DFT results

With r2SCAN+rVV10, we obtain for the (101) surface of AsErTe in Pnma (remark: 4f levels left out) an ionization energy of 4.33 eV.

Calculations on the (100) surface of BeO2Zn in Pna2_1 with r2SCAN+rVV10 yield an ionization energy of 6.45 eV.

Calculations on the (111) surface of ordered In1.5Ga0.5O3 in Ia-3 with r²SCAN yield an ionization energy of 6.41 eV.

With r²SCAN, we obtain for the (010) surface of CdTe3Zn2 in Cc an ionization energy of 5.42 eV.

Calculations on the (001) surface of ErBiCl6 in C2 with r2SCAN+rVV10 (remark: 4f levels left out) yield an ionization energy of 8.01 eV.

Calculations on the (010) surface of ordered ZnSn0.5Ge0.5N2 in Pmn2_1 with r²SCAN yield an ionization energy of 5.46 eV.

Calculations on the (0001) surface of Sb2Te2S in R-3m with r2SCAN+rVV10 yield an ionization energy of 5.01 eV.

Calculations on the (112) surface of SrTe2 in I4/mcm with r²SCAN yield an ionization energy of 4.11 eV.

With r2SCAN+rVV10, we obtain for the (210) surface of O4SiZn2 phase III an ionization energy of 7.34 eV.

Calculations on the (001) surface of AgAl3As2Te2 in P-4m2 with r²SCAN yield an ionization energy of 4.63 eV.

With r2SCAN+rVV10, we obtain for the (001) surface of chekhovichite (Bi2O11Te4) an ionization energy of 5.68 eV.

With r²SCAN, we obtain for the (101) surface of YV3O9 in P21/m an ionization energy of 7.72 eV.

With r²SCAN, we obtain for the (011) surface of SiTe in Pnma an ionization energy of 4.66 eV.

Calculations on the (010) surface of CdCu2S4Si in Pmn2_1 with r²SCAN yield an ionization energy of 5.28 eV.

With r²SCAN, we obtain for the (010) surface of PdSe2Tl2 in Pbam an ionization energy of 4.44 eV.

With r²SCAN, we obtain for the (100) surface of GeSSe in P2_1/c an ionization energy of 6.36 eV.

With r²SCAN, we obtain for the (111) surface of CaMoN3 in C2/m an ionization energy of 4.63 eV.

With r²SCAN, we obtain for the (001) surface of Mg(N3)2 in Fddd an ionization energy of 6.77 eV.

Calculations on the (100) surface of BeHg3Te4 in P-43m with r²SCAN yield an ionization energy of 5.21 eV.

With r2SCAN+rVV10, we obtain for the (0001) surface of ilmenite NaO3Sb an ionization energy of 5.64 eV.

Calculations on the (010) surface of orthorhombic BiNbO4 with r²SCAN yield an ionization energy of 5.56 eV.

With r2SCAN+rVV10, we obtain for the (211) surface of Ba10Bi7Nb3O30 in P-1 an ionization energy of 5.50 eV.

Calculations on the (011) surface of Hf2N2S in Immm with r2SCAN+rVV10 yield an ionization energy of 5.83 eV.

Calculations on the (120) surface of BeGeN2 in Pna21 with r2SCAN+U yield an ionization energy of 5.49 eV.

With r²SCAN, we obtain for the (210) surface of LaZrSbO6 in Pna21 an ionization energy of 5.65 eV.

Calculations on the (010) surface of Ba2O7Ta2 in Cmcm with r²SCAN yield an ionization energy of 7.08 eV.

Calculations on the (010) surface of MnO6Si2Zn in C2/c with r2SCAN+U yield an ionization energy of 5.88 eV.

Calculations on the (110) surface of SrCdZn2O4 in I-42m with r²SCAN yield an ionization energy of 5.49 eV.

With r²SCAN, we obtain for the (001) surface of Bi2Ca2OSr2 in I4/mmm an ionization energy of 3.21 eV.

With r²SCAN, we obtain for the (110) surface of NaO6Se2Y in Pna2_1 an ionization energy of 6.00 eV.

With r²SCAN, we obtain for the (001) surface of O10Sr4Zr3 in Pbca an ionization energy of 4.38 eV.

With r²SCAN, we obtain for the (12-1) surface of AgO6Sr2Ta in P2_1/m an ionization energy of 6.10 eV.